Calculated properties

| Crystal | Case | Method | Remark | Result |
|---|---|---|---|---|
| gaseous AlCl3 | name: aluminium trichloride | binary-encounter-Bethe (BEB) theory on G0W0 levels//ωB97X-D3(BJ) | not checked against measurements | rate coefficient for ionization by electron impact (Maxwell–Boltzmann distribution, k_BT_e = 2 eV) 1.6e-16 m³/s; rate coefficient for ionization by electron impact (Maxwell–Boltzmann distribution, k_BT_e = 3 eV) 1.9e-15 m³/s; rate coefficient for ionization by electron impact (Maxwell–Boltzmann distribution, k_BT_e = 5 eV) 1.5e-14 m³/s; rate coefficient for ionization by electron impact (Maxwell–Boltzmann distribution, k_BT_e = 10 eV) 8.5e-14 m³/s |
| w-AlN | complex formed by B replacing Al and B replacing Al, charge -1, spin 1/2, about C1 symmetry, nucleus: Al with 4 N at 1.88 to 1.93 Å, 2.47 Å from the atom with the most spin | HSE06 hybrid DFT | this charge is never the stable one; the isotropic part lacks core polarization | smallest-magnitude principal value of the ²⁷Al hyperfine tensor 1.01 MHz; aluminum-27 A-tensor principal value ranked second by magnitude -16.4 MHz; largest-magnitude principal value of the ²⁷Al hyperfine tensor -16.7 MHz |